With AM05, we obtain for substitutional chlorine on the carbon site (site 1 of 3) in moissanite-6H (SiC) (1 in every 24 substituted) a calculated occupied-unoccupied gap of 0.000 eV.

Calculations on SrCaPtAu (110) [F-43m] (7.6 Å thick film) with hybrid DFT (HSE06) (remark: doubtful) yield a density of states within about 0.2 eV of the Fermi energy of 0.246 states/eV per atom.

With DFT (r2SCAN), we obtain for substitutional ruthenium on the rhodium site in ScHfIrRh [F-43m] (1 in every 8 substituted) a lattice parameter a of 6.470 Å, an average distance from the impurity site to the 8 nearest atoms of 2.795 Å and an atomic volume change ΔΩ/Ω0 of -0.180 %.

With DFT (r2SCAN), we obtain for a neutral nitrogen monovacancy in Ca2IrCuN [P4/mmm] (supercell size: 30 atoms, reference: pure elements) a formation energy of 3.06 eV.

Calculations on ordered In0.8Ga0.2As0.8Sb0.2 [I-4m2] with DFT (PBEsol) (remark: without LO-TO splitting) yield a highest Γ-point phonon frequency of 232 1/cm.

Calculations on the (110) surface of Zr3InC [C2/m] (8.4 Å film) with hybrid DFT (HSE06) (remark: doubtful: it includes the strain energy of another functional's geometry) yield a surface energy σ of 1.84 J/m².

Calculations on Al2B4N5P [R3] with DFT (LDA) yield a calculated lowest direct band-gap energy E_dir of 1.573 eV.

Calculations on Ti4IrCo [P4/mmm] with DFT (PBEsol) (remark: without LO-TO splitting) yield a highest Γ-point phonon frequency of 347 1/cm.

With hybrid DFT (HSE06), we obtain for Sr2MgAu (110) [P4/mmm] (16.1 Å thick film) a density of states within about 0.2 eV of the Fermi energy of 0.702 states/eV per atom.

With DFT (PBEsol), we obtain for a neutral silver monovacancy (site 2 of 3) in PtAg5 [P4/mmm] (24-atom simulation cell) a density of states within about 0.4 eV of the Fermi energy of 0.394 states/eV per atom.

With DFT (PBEsol), we obtain for Pt4BiSb3Se4 [Cm] an enthalpy of mixing ΔH_mix from the Pmn21 end members PtSbSe and PtBiSe of -2.193 meV per atom.

Calculations on Zn2BiSbN4 [Pmn21] with MACE-MPA-0+D3(BJ) (machine-learned potential) yield a θD from the mean sound velocity of 306.1 K.

With r2SCAN+SOC, we obtain for the (110) surface of Ta9Nb2 [C2/m] (8.9 Å film) a surface energy σ of 2.74 J/m².

Calculations on a neutral zinc-on-gallium antisite in Zr2ZnGa3 [R-3m] (24-atom simulation cell) with DFT (PBEsol) yield a density of states within about 0.4 eV of the Fermi energy of 0.514 states/eV per atom.

With DFT (r2SCAN), we obtain for substitutional hydrogen on the oxygen site (site 3 of 4) in Ag2CuAsO4 [P1] (1 in every 16 substituted) an energy of substitution of 2.00 eV.

With WC, we obtain for LaNi4Zn2 (101) [I4/mmm] (11.7 Å thick film) (remark: doubtful: it includes the strain energy of another functional's geometry) a surface energy σ of 1.61 J/m².

With DFT (PBEsol), we obtain for Cr4Co3IrC2 [Cm] an average distance d_avg from Ir to the 12 nearest atoms of 2.606 Å and an average distance d_avg from Co to the 12 nearest atoms of 2.584 Å.

Calculations on the (100) surface of MgHf2Ni2 [P4/mbm] (10.8 Å film) with DFT (r2SCAN) yield a ⟨dNN⟩ of 2.595 Å, a vertical distance between the film's topmost and bottommost nuclei of 9.327 Å and a smallest interatomic separation of 2.498 Å.

Calculations on a slab model of the (110) surface of Mg2AuAg (about 9 Å thick, with copper in place of the outermost silver) with DFT (PBEsol) yield a ⟨dNN⟩ of 2.728 Å, a thickness d from the bottommost to the topmost atom of 7.013 Å and a nearest-neighbor distance between a substituted site and the rest of the film of 2.636 Å.

With hybrid DFT (HSE06), we obtain for Ni12AlSi3 [P4/mmm] a ΔEf of -0.39 eV/atom.

Calculations on Cd2ZnSeTe2 (100) [Cmc21] (6.6 Å thick film) with sX-LDA yield a VBM depth below vacuum of 6.15 eV.

Calculations on the (110) surface of MgScRhZn [F-43m] (9.0 Å film) with MACE-MPA-0 (machine-learned potential) yield a surface energy σ of 1.08 J/m².

Calculations on substitutional cadmium on the bismuth site in MnBiNbO5 [P1] (1 in every 4 substituted) with hybrid DFT (HSE06) (remark: doubtful: two programs disagree under PBEsol) yield an energy of substitution of 0.71 eV.

Calculations on a neutral iridium monovacancy in Ti3Ir [Fm-3m] (Ir-rich limit, 32-atom supercell) with PET-OMAD-S (machine-learned potential) yield a formation energy of 5.03 eV.